SevenNet-0 (machine-learned potential) run on Ir3Pt2Ag (Cm) (remark: without LO-TO splitting) finished: highest-frequency Γ mode without LO–TO splitting = 169 1/cm
r2SCAN run on SrP (No. 225) finished: mass density = 3.296 g/cm³, mean nearest-neighbour (NN) spacing = 3.103 angstrom, a = 6.206 angstrom, smallest separation between any strontium atom and another atom = 3.103 angstrom
r²SCAN+D3(BJ) run on C3H12GaN (R3m), at 4 GPa (remark: doubtful) finished: effective mass of electrons = 1.66 m₀
rev-vdW-DF2 run on Bi8Te3 (No. 166), -3% axial strain along [0001] at fixed cross-section finished: calculated electronic band gap = 0.00 eV